DFT results

formula	symmetry	method	theoretical energy band gap [eV]
Sr2La2O5	Cmce, no. 64	r2SCAN+rVV10	3.9